Simulation summary

| compound | symmetry | case | functional | result |
|---|---|---|---|---|
| zinc tetracyanoplatinate | I-4m2 | - | DFT-r2SCAN | volume 18 Å³ per atom |
| K3BP2 | C2/c | - | r²SCAN+rVV10 | change of the mean refractive index with pressure 17.19 10⁻³ per GPa; largest stress-optic coefficient 70.06 per TPa; largest acousto-optic figure of merit for longitudinal sound 12.97 10⁻¹⁵ s³/kg; largest Brillouin figure n⁷p²/ρv 1445 10⁻⁹ m² s/kg |
| ferrous oxide | Immm | start: HSE06 | G0W0@HSE06 | band gap by G0W0 from HSE06 2.12 eV; least direct gap within one spin by G0W0 from HSE06 2.66 eV; splitting of the conduction edge between the spins by G0W0 from HSE06 0.00 eV; splitting of the valence edge between the spins by G0W0 from HSE06 0.00 eV |
| Tm2LiPS2 | P-3m1 | - | DFT-r2SCAN | formation energy -2.0 eV per atom |
| BaBO3H | P21/c | - | DFT-r2SCAN | volume 12 Å³ per atom |
| CaSeO4 | I41/a | - | DFT-HSE06 | calculated least direct gap 5.83 eV |
| Li2PtH6 | Fm-3m | - | DFT-r2SCAN | electron effective mass 0.39 electron masses |
| TaBO4 | I41/amd | - | HSE06, on the structure from r²SCAN | electronic permittivity in HSE06 4.48 |